tin on the gallium site with added hydrogen near the interface of a-Al2O3 on a-InGa3Zn2O8, at a depth of 0.7 Å in amorphous InGa3Zn2O8 from interface 1 by HISS (remark: one site in one model; a metastable level in HSE06; the same calculation in HSE06 missed its lab check) → (+1/0) charge transition level above the VBM of amorphous InGa3Zn2O8 2.62 eV
W on Ga's site near the interface of amorphous HfO2 on amorphous InGa3Zn2O8, 5.8 Å into the amorphous InGa3Zn2O8 from interface 1 by r2SCAN (remark: one site in one model; one charge is only metastable; the glass itself may hold the carrier; includes a wider rearrangement of the stack; the same calculation in HSE06 missed its lab check) → (+3/+2) charge transition level above the VBM of amorphous InGa3Zn2O8 2.17 eV